Simulation summary

| compound | space group | case | method | calculated widest gap near the Fermi level [eV] | calculated gap between filled and empty levels [eV] | experiment |
|---|---|---|---|---|---|---|
| lanthanum niobium oxide (La$_3$NbO$_7$) | Cmcm, No. 63 | $\mathrm{Ce_{La}}$ (4-fold site), 1 in every 12 substituted | DFT-r2SCAN | 3.044 | 0.273 | undoped La3NbO7 (phase not stated): band gap 3.9 eV (powder) |